rev-vdW-DF2 run on SiCl4* dissociating into SiCl3* and Cl* on Ni/Si-terminated NiSi (111) precovered with 1.9 1-dimethylamino-2-propoxide per square nanometre, 1.54 nm² cell, dmap: 1-dimethylamino-2-propoxide (remark: this method missed its lab check on clean surfaces' barriers; the layer has a lower arrangement that the search missed; DFT didn't follow the whole path) finished: activation barrier from the adsorbed reactant = 0.38 eV, energy of the transition state relative to the gas-phase reactant = -0.07 eV
harmonic transition-state theory on RPBE//rev-vdW-DF2 run on Hf(NH2)F(ads) → Hf(NH2)(ads) + F(ads) on HfN(100) with mixed Hf/N termination finished: log10 of the forward rate constant in s⁻¹ (200 °C) = -4.6, log10 of the forward rate constant in s⁻¹ (300 °C) = -1.5, log10 of the forward rate constant in s⁻¹ (400 °C) = 0.6, log10 of the backward rate constant in s⁻¹ (300 °C, per site at unit coverages) = 5.2
r2SCAN on HSE06 geometries run on α-Al2O3 in R-3c, C on Al's site next to Ga on Al's site, charge 0, spin 1/2, about C1 symmetry, nucleus: C with 3 O at 1.38 to 1.39 Å, part of the defect and with the most spin (remark: this charge is never the stable one) finished: net spin on the atom (in its Voronoi cell) = 0.677 electrons
ωB97M-V/SMD//B3LYP-D4 run on intermediate in the aqueous cleavage of the Si-N bond of Si(OH)2F-NHSiH3 (a cluster model of silicon nitride) by HF with HCl, 3 further explicit waters, etchant at 1 mol/L, its parts already together, associative path; at this point: adduct finished: Si-N Wiberg bond order (bond to the leaving group) = 0.44, intrinsic atomic orbital charge on the central Si = 1.96 e, intrinsic atomic orbital charge on the leaving N = -0.94 e
r2SCAN run on La,F-codoped polar orthorhombic Hf0.5Zr0.5O2 (Pca2₁) with La on 12.5% of cation sites and F on 6.25% of anion sites, stress-free, one quasi-random Hf14Zr14La4O60F4 cell finished: mean static permittivity (at fixed strain) = 24.8, static permittivity along the long axis a (at fixed strain) = 21.2, static permittivity along b (at fixed strain) = 25.8, static permittivity along the polar axis c (at fixed strain) = 27.4
HSE06 on r2SCAN geometries run on amorphous In-Ga oxide (In:Ga = 1:2), Ga atom (bonded to 5 O at 1.87 to 2.05 Å), defect-free, quenched sample 7 (remark: such values missed their lab check; a learned potential made the glass) finished: quadrupole coupling C_Q of ⁷¹Ga = -7.5 MHz
r2SCAN on HSE06 geometries run on zinc-blende InP in F-43m, O on P's site next to S on P's site, charge +1, spin 1/2, about Cs symmetry, nucleus: In with 1 O at 2.30 Å and 3 P at 2.57 to 2.59 Å, 3.74 Å from the atom with the most spin, mean of 2 alike (remark: this charge is never the stable one) finished: net spin on the atom (in its Voronoi cell) = 0.069 electrons
r2SCAN+rVV10 run on cobalt precursor CCTBA adsorbed on a clean platinum (111) surface, coverage 0.94 per nm², intact (remark: the program warned about an electronic state; partly dissociated, with a bond stretched by over 18%; at best metastable, as a reacted form is lower in r2SCAN+rVV10) finished: net Bader charge on the adsorbate = -0.01 e, work function change on adsorption = -0.46 eV
B3LYP-D4/C-PCM run on second transition state in the aqueous oxidation of the Si-H bond of SiH(GeH3)(OH)-H (a cluster model of SiGe) by H2O2, 3 further explicit waters, etchant at 1 mol/L, multistep oxidation; at this point: H-O forms, Si-H breaks, O-O breaks and H transfer finished: Si-H distance (bond to the leaving group) = 1.603 Å, magnitude of the imaginary frequency = 586 cm-1
HSE06//r2SCAN+rVV10 run on initially clean Si(111)-(2×2) adatom–rest-atom surface after adsorption of 2.6 F atoms per nm², reaction F(g) → F(surface), 1.53 nm² cell (remark: r2SCAN+rVV10 missed its lab check on metals; a rebuilt layer, which a real surface needn't reach) finished: mean reaction energy (from zero up to this coverage) = -5.68 eV
HSE06 run on near-interfacial Si-site C in the SiO2/4H-SiC(1-100) system, 0.3 Å into the 4H-SiC from interface 2, at a site bonded to 3 C + 1 O (remark: one site in one model; one charge is only metastable; this method missed its lab check) finished: transition level above valence band of 4H-SiC (0/-1) = 3.60 eV, transition level below conduction band of 4H-SiC (0/-1) = -0.46 eV, transition level above valence band of amorphous SiO2 (0/-1) = 6.09 eV, transition level below conduction band of amorphous SiO2 (0/-1) = 1.38 eV, transition level above valence band of 4H-SiC (0/-2) = 3.54 eV, transition level below conduction band of 4H-SiC (0/-2) = -0.41 eV
HISS run on HfZrO4 in Pc, Si on Hf's site, net spin 1 μB at charge +1 and 0 μB at charge 0 (remark: it has rearranged away from the named sites; such values missed their lab check) finished: relaxation energy (charge +1, from the geometry of charge 0) = 1.58 eV, Huang Rhys factor (charge +1, from the geometry of charge 0) = 46, effective phonon energy (charge +1, along the +1/0 configuration coordinate) = 30 meV, relaxation energy (charge 0, from the geometry of charge +1) = 1.67 eV, Huang Rhys factor (charge 0, from the geometry of charge +1) = 50, effective phonon energy (charge 0, along the +1/0 configuration coordinate) = 30 meV
PBEsol run on Rh at a Σ3(110) twist GB in bcc Mo, one solute atom per 0.84 nm² (remark: the same calculation in r2SCAN missed its lab check) finished: segregation energy from a substitutional site in bulk Mo (negative if bound) (most stable site) = -0.48 eV
PBEsol on r2SCAN+rVV10 geometries run on isolated slab with 6 metal-atom layers built from bulk ferroelectric Pca21 ZrO2 in the (001) orientation, polar axis c, 1×2 cell, with 2 × (OH⁻ added on the positive face and H⁺ added on the negative face), doped with 2 Ga for Zr and 1 O vacancy per 53 Å² cell, dopants in the outermost cation layer at the polarization's negative face (remark: not checked against measurements; sensitive to the arrangement of H) finished: change on doping in the vacuum-level step (polarization's positive face minus polarization's negative face) = 0.15 eV
r2SCAN run on α-quartz germanium dioxide, Au on the Ge site (remark: this charge state isn't settled) finished: Bader charge of the Au atom (defect charge +2) = 0.81 e, Bader charge of the Au atom (defect charge +1) = 1.14 e
rev-vdW-DF2 run on a parallel bilayer of MgCl2 on PtSe2 in AbC AbC stacking, sites lettered from the bottom, anions in capitals, strained to a common lattice (remark: not checked against measurements) finished: electrostatic potential step (vacuum above minus below) = 227.6 mV, interlayer shear mode of rigid layers = 17.4 cm-1, interlayer breathing mode of rigid layers = 32.6 cm-1